Computed values

We ran optB88-vdW on tetragonal Mn₂RuAl₂Ga (I4mm, No. 107) (remark: doubtful: it includes the strain energy of another functional's geometry) and found that its energy of mixing from Mn2RuAl3 and Mn2RuGa3 in the P4/mmm structure is -8.630 meV/atom.